vdW-DF3-opt1 gives Ti4Zn2Al3Ga3 (Cm) an average DOS within approximately ±0.4 eV of the Fermi level of 0.475 states/eV per atom.

HSE06 gives Al2LaSi2 (I4/mmm) an average DOS within approximately ±0.4 eV of the Fermi level of 0.418 states/eV per atom.

optB88-vdW gives AuCu3 (P63/mmc) an average DOS within approximately ±0.4 eV of the Fermi level of 0.318 states/eV per atom.

AM05 predicts that Al substituting for Ge in LaPtGeSi (P21/m) (1 in 8) has an average DOS within approximately ±0.4 eV of the Fermi level of 0.381 states/eV per atom.

HSE06 predicts that MnMoNbTa (F-43m) has an average DOS within approximately ±0.4 eV of the Fermi level of 0.628 states/eV per atom.

PBEsol predicts that As4Co3La2Rh (C222) has an average DOS within approximately ±0.4 eV of the Fermi level of 0.623 states/eV per atom, a spin polarisation in the vicinity of the Fermi level of 4.89 % and a maximum local spin moment of 0.719 μB.

PBEsol predicts that AlCNNb (P3m1) has an average DOS within approximately ±0.4 eV of the Fermi level of 0.480 states/eV per atom.

r2SCAN gives Cu substituting for Ti in B2 TiRu (Pm-3m) (25% Cu) an average DOS within approximately ±0.4 eV of the Fermi level of 0.662 states/eV per atom.

PBEsol gives a substitutional H impurity at the O site (4-fold site) in perovskite O3VY (Pnma) (1-in-24 replacement) an average DOS within approximately ±0.4 eV of the Fermi level of 0.454 states/eV per atom, a spin polarisation in the vicinity of the Fermi level of 94.37 %, a total magnetization of the cell of 17 μB and a maximum local spin moment of 1.644 μB.

HSE06 gives a neutral Hf-on-In antisite in HfInPd2 (P4/mmm) (32-atom simulation cell) an average DOS within approximately ±0.4 eV of the Fermi level of 0.352 states/eV per atom.

LDA gives a substitutional As impurity at the S site (site 7 of 7) in S7SeTa2W2 (Cm) (1-in-21 replacement) an average DOS within approximately ±0.4 eV of the Fermi level of 0.365 states/eV per atom.

PBEsol gives a substitutional In impurity at the Cr site in cubic Laves phase Cr2Nb (1-in-16 replacement) an average DOS within approximately ±0.4 eV of the Fermi level of 0.988 states/eV per atom.

HLE17 gives GeSSe3Zr (P1) an average DOS within approximately ±0.4 eV of the Fermi level of 0.164 states/eV per atom.

HSE06 gives a substitutional W impurity at the Nb site in C3HfNb2 (P-3m1) (1-in-8 replacement) (remark: doubtful: the cell isn't fully relaxed) an average DOS within approximately ±0.4 eV of the Fermi level of 0.244 states/eV per atom.

MS-B86bl predicts that AgAl (Fmm2) has an average DOS within approximately ±0.4 eV of the Fermi level of 0.348 states/eV per atom.

r2SCAN+SOC gives a substitutional C impurity at the B site in B2Ir2Sr (Fddd) (1-in-12 replacement) an average DOS within approximately ±0.4 eV of the Fermi level of 0.192 states/eV per atom.

r2SCAN gives CaIr3Ti2 (P4/mmm) (remark: doubtful) an average DOS within approximately ±0.4 eV of the Fermi level of 0.499 states/eV per atom.

HSE06 gives a neutral Sc vacancy in ScPd6Sb (P4/mmm) (32-atom cell) an average DOS within approximately ±0.4 eV of the Fermi level of 0.293 states/eV per atom.

r2SCAN+D4+SOC gives As substituting for N (site 3 of 4) in Ga2Al3N4P (R3m) (1 in 12) an average DOS within approximately ±0.4 eV of the Fermi level of 0.054 states/eV per atom.

LDA gives RhAg7 (Fm-3m) an average DOS within approximately ±0.4 eV of the Fermi level of 0.468 states/eV per atom.

r2SCAN predicts that Mg4Zr2AgAu3Ga4 (Pm) has an average DOS within approximately ±0.4 eV of the Fermi level of 0.400 states/eV per atom and a ΔH_mix relative to Mg2ZrAu2Ga2 (R-3m) and Mg2ZrAg2Ga2 (R-3m) of 1.766 meV per atom.

r2SCAN gives a substitutional Ni impurity at the Si site in Ca2Ir3Si (R-3m) (1-in-4 replacement) an average DOS within approximately ±0.4 eV of the Fermi level of 0.622 states/eV per atom.

AM05 gives a neutral Ni-on-Mg antisite (14-fold site) in In2Mg3Ni2 (R-3m) (28-atom simulation cell) an average DOS within approximately ±0.4 eV of the Fermi level of 0.382 states/eV per atom.

vdW-DF3-opt1 gives a substitutional Nb impurity at the Ti site in CuNi2Ti (Pmmn) (1-in-8 replacement) an average DOS within approximately ±0.4 eV of the Fermi level of 0.559 states/eV per atom.